DFT results

ωB97X-D3(BJ) predicts that gaseous BMe2(acac)⁺ (doublet, cation of: (acetylacetonato)dimethylborane) has an E_ZPE of 5.204 eV. r2SCAN ΔSCF predicts that an O atom (bonded to 3 Hf at 1.98 to 2.13 Å; 3.4 Å from the defect's centre; 4.3 Å into the monoclinic HfO2(001) from the electrode's outer plane) at Nb on Hf's site (2.2 Å into the monoclinic HfO2(001) from the electrode's outer plane) in a stack of m-phase HfO2(001) contacted on both sides by Ti3AlC(001) (remark: atoms' shifts narrowly missed their lab check; one small model of the interface; the stack's own moments are left out; the shift's zero is unsure by a few tenths of an eV) has an oxygen 1s core-electron binding energy relative to its average between 3 and 5.5 Å from the metal in defect-free monoclinic HfO2(001) of -0.62 eV.